Calculated properties

crystal  case  theory  remark  result
gaseous ZnEt⁻  singlet, anion of: ethylzinc  ωB97X-D3(BJ)  -  energy of zero-point vibrations 1.682 eV; lowest normal-mode frequency (harmonic) 149 cm⁻¹; maximum harmonic vibrational wavenumber 3054 cm⁻¹
gaseous NbO(NH2)⁺  doublet, cation of: amidooxoniobium  ωB97X-D3(BJ)  -  energy of zero-point vibrations 0.780 eV; lowest normal-mode frequency (harmonic) 227 cm⁻¹; maximum harmonic vibrational wavenumber 3602 cm⁻¹
gaseous TiF2(NMe2)2  name: bis(dimethylamido)difluorotitanium  ωB97X-D3(BJ)  -  energy of zero-point vibrations 4.611 eV
gaseous SbHCl⁻  singlet, anion of: chlorohydridoantimony  ωB97X-D3(BJ)  -  energy of zero-point vibrations 0.173 eV
gaseous Hf(O)H⁻  singlet, anion of: hydridooxohafnium  ωB97X-D3(BJ)  -  energy of zero-point vibrations 0.174 eV
gaseous ZnMe(NHtBu)  name: (tert-butylamido)(methyl)zinc  ωB97X-D3(BJ)  -  energy of zero-point vibrations 4.725 eV
gaseous B(SiCl3)Cl2⁺  doublet, cation of: dichloro(trichlorosilyl)borane  ωB97X-D3(BJ)  -  energy of zero-point vibrations 0.337 eV; lowest normal-mode frequency (harmonic) 13 cm⁻¹; maximum harmonic vibrational wavenumber 1211 cm⁻¹
gaseous BCl(NEtMe)⁺  singlet, cation of: chloro(ethylmethylamido)boron  ωB97X-D3(BJ)  -  energy of zero-point vibrations 3.188 eV
gaseous AlCl2(OMe)  name: dichloro(methoxo)aluminium  ωB97X-D3(BJ)  -  energy of zero-point vibrations 1.250 eV; lowest normal-mode frequency (harmonic) 77 cm⁻¹; maximum harmonic vibrational wavenumber 3122 cm⁻¹
gaseous Hf(NMe2)(OH)2⁻  singlet, anion of: (dimethylamido)dihydroxohafnium  ωB97X-D3(BJ)  -  energy of zero-point vibrations 2.832 eV
gaseous GeCl3(O2CH)⁻  doublet, anion of: trichloro(formato)germane  ωB97X-D3(BJ)  -  energy of zero-point vibrations 0.735 eV; lowest normal-mode frequency (harmonic) 73 cm⁻¹; maximum harmonic vibrational wavenumber 2996 cm⁻¹
gaseous Zr(NMe2)(OH)⁺  doublet, cation of: (dimethylamido)(hydroxo)zirconium  ωB97X-D3(BJ)  -  energy of zero-point vibrations 2.592 eV
gaseous IrBr4  name: iridium tetrabromide  ωB97X-D3(BJ)  a ground state's spin is unsure  energy of zero-point vibrations 0.083 eV; maximum harmonic vibrational wavenumber 311 cm⁻¹
gaseous SnMe2I⁻  singlet, anion of: iododimethyltin  ωB97X-D3(BJ)  -  energy of zero-point vibrations 1.931 eV
gaseous NMe2⁻  singlet, anion of: dimethylaminyl radical  ωB97X-D3(BJ)  -  energy of zero-point vibrations 2.042 eV
gaseous MoCpH(CO)2⁻  doublet, anion of: dicarbonyl(cyclopentadienyl)hydridomolybdenum  ωB97X-D3(BJ)  -  energy of zero-point vibrations 2.885 eV
gaseous Zr(NH2)  name: amidozirconium  ωB97X-D3(BJ)  a ground state's spin is unsure  energy of zero-point vibrations 0.632 eV
gaseous NbI5⁻  doublet, anion of: niobium pentaiodide  ωB97X-D3(BJ)  -  energy of zero-point vibrations 0.090 eV; lowest normal-mode frequency (harmonic) 19 cm⁻¹; maximum harmonic vibrational wavenumber 263 cm⁻¹
gaseous BiH3⁺  doublet, rearranged, cation of: bismuth trihydride  ωB97X-D3(BJ)  -  energy of zero-point vibrations 0.506 eV
gaseous [(CuI)2]⁺  doublet, cation of: copper monoiodide dimer  ωB97X-D3(BJ)  -  energy of zero-point vibrations 0.059 eV
gaseous GeHCl2  name: dichlorogermyl radical  ωB97X-D3(BJ)  -  energy of zero-point vibrations 0.270 eV
gaseous TaEtCl4  name: tetrachloro(ethyl)tantalum  ωB97X-D3(BJ)  -  energy of zero-point vibrations 1.930 eV
gaseous SeO3⁺  doublet, cation of: selenium trioxide  ωB97X-D3(BJ)  -  energy of zero-point vibrations 0.229 eV
gaseous Cu(OH)(Me-amd)  name: (N,N'-dimethylacetamidinato)(hydroxo)copper  ωB97X-D3(BJ)  -  energy of zero-point vibrations 3.931 eV